Computed values

When trigonal AlRuSrO$_{6}$ [P312] is calculated with GGA-PBEsol (remark: doubtful: the moment doesn't fit the electron count, so bands are partly filled on this k-mesh), the D(E) averaged from about 0.4 eV below to about 0.4 eV above E$_{F}$ is 0.460 states/eV per atom, the degree of spin polarisation around E$_{F}$ is 31.01 % and the maximum local spin moment is 0.484 μB.
When hexagonal CuNb$_{6}$AsP [P-6] is calculated with r²SCAN, the atomic volume is 16 Å^3/atom.
When a (100)-cut slab of InAg$_{4}$Au (thickness t ≈ 13 Å (ordered-cell indices), Pd substitution at the outermost Ag sites) is calculated with MGGAC, the E$_{vac}$ − E$_{F}$ is 4.7 eV.
We ran MACE-MPA-0 (machine-learned potential) on IrSbTe [Pca21] and found that its bulk modulus K is 122 GPa.
We ran HSE on a neutral silicon-site vacancy in orthorhombic Ba$_{3}$SiCl$_{2}$ [Immm] (supercell of 30 atoms) and found that its computed electronic gap between occupied and empty levels is 0.000 eV.
We ran GGA-PBEsol on tetragonal MoMnV$_{2}$ [P4/mmm] and found that its D(E) averaged from about 0.4 eV below to about 0.4 eV above E$_{F}$ is 0.625 states/eV per atom and its mixing enthalpy with respect to Pm-3m VMo and Pm-3m VMn is 54.68 meV/atom.
We ran r²SCAN on neutral boron at an interstitial site in cubic Ir$_{4}$YCa [F-43m] (vs. pure elements, 24 atoms/cell) and found that its ΔE$_{f}$ is 1.4 eV.
When orthorhombic CoAsO$_{4}$ [Imma] is calculated with GGA-PBEsol, the atomic volume is 10 Å^3/atom.
We ran PET-OMat-S (machine-learned potential) on Hf5ZrAl2C2 [Amm2] and found that its bulk modulus K is 136 GPa.
We ran OFR2 on silver-site copper in hexagonal Al$_{3}$Ag$_{2}$Sr [P6/mmm] (1 out of 12) and found that its D(E) averaged from about 0.4 eV below to about 0.4 eV above E$_{F}$ is 0.284 states/eV per atom.
We ran GGA-PBEsol on the (010) facet of monoclinic W$_{3}$Ta$_{4}$ [Cm] (film thickness 4.8 Å) and found that its E$_{vac}$ − E$_{F}$ is 3.8 eV.
When cubic RuNbTa$_{2}$ [Fm-3m] is calculated with GGA-PBEsol, the atomic volume is 16 Å^3/atom.
We ran rev-vdW-DF2 on titanium-site hafnium in tetragonal Al$_{2}$Co$_{2}$Ti [I4/mmm] (1 out of 5) and found that its D(E) averaged from about 0.4 eV below to about 0.4 eV above E$_{F}$ is 0.976 states/eV per atom, its degree of spin polarisation around E$_{F}$ is -31.99 %, its net μ$_{spin}$ per cell is 12.19 μB and its maximum local spin moment is 1.245 μB.
When a neutral W vacancy (site 1 of 2) in W2Mo3AlN6 [P3m1] (48-atom cell) is calculated with r²SCAN, the mean outward NN displacement Δr around the defect is 0.072 Å and the max. displacement of host atoms is 0.407 Å.
We ran LDA on a nanosheet of monoclinic SnKFBr$_{2}$ [P2$_{1}$/m] (2-layer-thick film) and found that its E$_{vac}$ − E$_{CBM}$ is 3.3 eV.
When the (001) facet of orthorhombic UPO$_{4}$Cl [Cmcm] (film thickness 7.0 Å) is calculated with HSE, the computed E$_{gap}$ is 3.1 eV.
When orthorhombic Al$_{4}$CuNiWRu [Fmm2] is calculated with r²SCAN, the atomic volume is 13 Å^3/atom.
When the (100) facet of tetragonal Zn$_{2}$Pd$_{5}$Mg [I4/mmm] (film thickness 8.2 Å) is calculated with vdW-DF-C09, the E$_{vac}$ − E$_{F}$ is 4.4 eV.
When arsenic-site selenium in trigonal Al$_{4}$N$_{2}$PAs [P3m1] (1 out of 4) is calculated with HSE (remark: doubtful: it includes the strain energy of another functional's geometry), the ΔE$_{sub}$ is 0.0 eV.
We ran HSE on Mo substituting for Ti (8-fold site) in Ti5Rh3 [P63/mcm] (1 in 20) and found that its D(E) averaged from about 0.4 eV below to about 0.4 eV above E$_{F}$ is 0.749 states/eV per atom.
When neutral antisite platinum on the rhodium sublattice (4-fold site) in orthorhombic PtRh$_{3}$La$_{2}$P$_{4}$ [C222] (supercell of 30 atoms) is calculated with GGA-PBEsol, the D(E) averaged from about 0.4 eV below to about 0.4 eV above E$_{F}$ is 0.458 states/eV per atom.
We ran vdW-DF2 on gamma-AlTi and found that its D(E) averaged from about 0.4 eV below to about 0.4 eV above E$_{F}$ is 0.899 states/eV per atom.
We ran PET-OMat-S (machine-learned potential) on chromium-site iron in tetragonal CrTiHf$_{2}$N$_{4}$ [I-4m2] (1 out of 4) and found that its ΔE$_{sub}$ is 0.4 eV.
We ran LDA on neutral antisite vanadium on the molybdenum sublattice in a sheet of VMoS$_{4}$ (vs. pure elements, 36 atoms/cell) (remark: doubtful: it includes the strain energy of another functional's geometry) and found that its ΔE$_{f}$ is -0.1 eV.